crystal & method & remark & result \\
\hline
electron-induced heterolysis Nb(NH2)5 → Nb(NH2)4⁺ + NH2⁻ in the gas phase & PBE0-D3(BJ)//ωB97X-D3(BJ) & not checked against measurements & thermochemical reaction threshold ΔE(0 K) 7.72 eV \\
gaseous IrBr & r2SCAN-D4//PBE0-D3(BJ) & spin-orbit coupling is treated only roughly & E(BS singlet) − E(triplet) 35.5 kJ/mol \\